First-principles data

Calculations on a Ga atom (bonded to 5 O; 3.94 Å from the defect) at interstitial H (charge -1; as H on metal; nearest metals Ga at 1.6 Å, Zn at 1.8 Å, Zn at 2.9 Å, Ga at 3.1 Å and Zn at 3.5 Å) in amorphous form of InGaZnO4 with r2SCAN (remark: such values missed their lab check; a learned potential made the glass; usually not the lowest form at this charge; includes a lasting rearrangement of the glass) yield a quadrupole interaction constant C_Q of the ⁷¹Ga nucleus of 15.5 MHz and an EFG asymmetry parameter η of 0.37.